{"compound": "Sn2GeSi", "space_group": "P-4m2", "system": "under biaxial strain of -1% in the (001) plane", "method": "revTPSS", "average volume per atom [Å3/atom]": 27.8}
{"compound": "AlB5N6", "space_group": "P3m1", "system": "at 10 GPa", "method": "GFN1-xTB (tight binding)", "average volume per atom [Å3/atom]": 6.6}
{"compound": "ZrPtPdIn", "space_group": "F-43m", "method": "rSCAN", "average volume per atom [Å3/atom]": 17.9}
{"compound": "VW2", "space_group": "I4/mmm", "method": "DFT-HSE06", "average volume per atom [Å3/atom]": 14.8}